crystal, space group, case, functional, remark, "lowest eigenvalue of the elastic dipole tensor in charge state +1, with the Fermi level at the VBM (positive for lattice expansion) [eV]", median eigenvalue of Pij for q = +1 and EF = Ev (positive = lattice expansion) [eV], "largest elastic dipole eigenvalue at charge +1, Fermi energy at the valence-band maximum (positive if the lattice expands) [eV]"
α-Al2O3, R-3c, "gallium at the aluminum position neighboring lanthanum at the aluminum position (Ga_{Al}–La_{Al}), ground-state configuration in each charge state", r2SCAN, the supercell may bias an open shell's anisotropy; not checked against measurements, 29.2, 34.3, 37.2